First-principles data

[r²SCAN] low-density a-InGaZnO4 model with ρ = 5.24 g·cm⁻³, Ga atom (bonded to 3 O and 1 H; to 4 O without the defect; 1.74 Å from the defect) at an O vacancy holding two H (charge +2; as one H on metal and a hydroxyl; the missing O was bonded to 2 Ga and 2 Zn; nearest metals Ga at 1.8 Å, Ga at 1.9 Å, Zn at 2.6 Å, Zn at 3.4 Å and Zn at 3.6 Å) (remark: such values missed their lab check; a learned potential made the glass; includes a lasting rearrangement of the glass): ⁷¹Ga quadrupole coupling constant (C_Q) = 23.5 MHz, quadrupole asymmetry parameter η = 0.78